First-principles data

| Formula | Symmetry | Functional | Remark | Result |
|---|---|---|---|---|
| hexagonal Co1 Ge2 Mn2 | P-6m2 | r²SCAN | - | formation energy from the elements -0.17 eV per atom |
| tetragonal Co3 Si1 Sn1 | P4/nmm | r²SCAN | the magnetic order is undecided | maximum magnetic moment on an individual atom 2.11 μB; magnetization 0.69 T; magnitude of the spin polarization at the Fermi level 30 %; FM stabilisation energy against the most favourable competing order 4 meV per magnetic atom |
| monoclinic Bi1 O4 Y1(010) surface | P2/c | r²SCAN | - | surface formation energy 1.03 J/m2 |
| Li2C2O4·6H2O | P-1 | r2SCAN+rVV10 | - | magnetic moment per atom 0.00 μB/atom |
| YAu2InSe5 | P21/m | r2SCAN+rVV10 | - | V/N 27.4 Å³/atom |
| tetragonal Al1 Ca4 Ir1 Si2(110) surface | I4/mcm | r²SCAN | - | surface formation energy 0.89 J/m2 |
| Mn4AsPo2 | I4/mmm | r²SCAN | - | maximum magnetic moment on an individual atom 3.98 μB; magnetization 0.00 T; magnitude of the spin polarization at the Fermi level 0.00 %; FM stabilisation energy against the most favourable competing order -277.7 meV per magnetic atom |
| tetragonal Ag2 Cr5 V3 | P4mm | r²SCAN | the magnetic order is undecided | maximum magnetic moment on an individual atom 2.98 μB; magnetization 0.15 T; magnitude of the spin polarization at the Fermi level 52 % |
| trigonal C1 Ca1 N2 Zr2(01-12) surface | P-3m1 | r²SCAN | - | surface formation energy 1.24 J/m2 |
| tetragonal B4 Ca1 | P4/mbm | r²SCAN | - | G 122 GPa; Young's modulus E 287 GPa |
| orthorhombic Cu1 Lu1 O3 | P212121 | r2SCAN+U | - | G 72 GPa; Young's modulus E 187 GPa |
| tetragonal Be8 Fe4 Zr1 | I4/mmm | r²SCAN | - | V/N 10.5 Å³/atom |
| tetragonal Ag1 O4 Zn3 | P42/mmc | r²SCAN | - | density ρ 6.09 g cm⁻³; E_hull (compound itself excluded from the hull) 27 meV/atom; cohesive energy of the solid 3.55 eV per atom |
| AgCu3Ni2Ge2S8 | P2 | r²SCAN | - | G 29 GPa; Young's modulus E 78 GPa |
| orthorhombic LaVO3 | - | r2SCAN+U | - | formation energy from the elements -3.27 eV per atom |
| Hf3Te5 | P-1 | r2SCAN+rVV10 | - | formation energy from the elements -0.94 eV per atom |
| CaRuO5 | P21/c | r²SCAN | - | maximum magnetic moment on an individual atom 0.55 μB; magnetization 0.00 T; FM stabilisation energy against the most favourable competing order -19 meV per magnetic atom |
| La6CoIn2 | I4/mmm | r²SCAN | - | formation energy from the elements -0.36 eV per atom |
| monoclinic Cl1 H2 N1 Rb2 | P21/m | r2SCAN+rVV10 | - | V/N 21.3 Å³/atom |
| monoclinic Sc2 Si1 Te5 | C2/m | r2SCAN+rVV10 | - | density ρ 5.15 g cm⁻³; E_hull (compound itself excluded from the hull) 24 meV/atom; cohesive energy of the solid 4.15 eV per atom |
| tetragonal Ag2 Ca1 S2 | I41/amd | r²SCAN | - | computed smallest direct gap 2.24 eV |
| monoclinic F1 Ga1 Pt2 Se5 | C2/m | r2SCAN+rVV10 | - | V/N 21.2 Å³/atom |
| trigonal Cr2 O6 Te1 | P-31m | r2SCAN+rVV10 | - | formation energy from the elements -1.89 eV per atom |
| orthorhombic Co13 Mo16 Si19 | Amm2 | r²SCAN | - | density ρ 8.09 g cm⁻³; E_hull (compound itself excluded from the hull) 35 meV/atom; cohesive energy of the solid 5.40 eV per atom; DOS at the Fermi level 0.50 per eV per atom |
| monoclinic Ga1 O5 Sc2 Ti1 | P21/m | r2SCAN+U | - | density ρ 4.38 g cm⁻³; E_hull (compound itself excluded from the hull) 252 meV/atom |
| monoclinic C1 Ti4 | P21/m | r²SCAN | - | computed bandgap energy 0.00 eV |
| alpha-Mg3Bi2 | P-3m1 | G0W0 from HSE06 with spin-orbit coupling | - | E_inv (G0W0, negative for inverted bands) 0.05 eV; class margin from G₀W₀ quasiparticle energies 0.05 eV; persistent inversion energy in the single-shot GW approximation 0.05 eV |
| rhombohedral Au4 Cs1 Rb3 | R-3m | HSE06 | - | computed smallest direct gap 1.80 eV; computed electronic band gap E_g with SOC included 0.52 eV |
| orthorhombic Al1 Rh1 Sr1 | Imma | r²SCAN | - | computed bandgap energy 0.00 eV |
| monoclinic Cr1 Hf3 N5 | Cm | r²SCAN | - | V/N 12.1 Å³/atom |
| MgCo4NiSi2 | P4/mmm | PBEsol | - | G 85 GPa; Young's modulus E 224 GPa |
| tetragonal Tc4 W1(120) surface | I4/m | r²SCAN | - | surface formation energy 2.83 J/m2 |